Simulation summary

missing O atom with 2 H atoms added, near the boundary of amorphous SiO₂ on amorphous InGaZnO₄ (within non-crystalline InGaZnO₄, 0.8 Å from interface no. 1) was studied in r2SCAN (remark: one site in one model; the passivant doesn't stay bonded at the defect; its depth differs with its charge; this method missed its lab check), where its O-H bond length, charge state +4 equals 0.976 Å, its harmonic O–H stretching wavenumber in charge state +4 equals 3525 cm-1, its anharmonic ν̃(O–H) stretch, charge state +4 equals 3291 cm-1, its harmonic O-D stretching-mode wavenumber in the +4 charge state equals 2566 cm-1 and its anharmonic O-D stretch wavenumber at charge state +4 equals 2442 cm-1.

Within r2SCAN, substitutional N on an O site with added H near the amorphous HfO₂/amorphous InGaZn₄O₇ interface (within non-crystalline InGaZn₄O₇, 6.7 Å from interface no. 1) (remark: one site in one model; the passivant doesn't stay bonded at the defect; its depth differs with its charge; this method missed its lab check) is found to have an O-H bond length, charge state +3 of 1.014 Å, a harmonic O–H stretching wavenumber in charge state +3 of 2731 cm-1, a harmonic O-D stretching-mode wavenumber in the +3 charge state of 1988 cm-1 and an anharmonic O-D stretch wavenumber at charge state +3 of 1683 cm-1.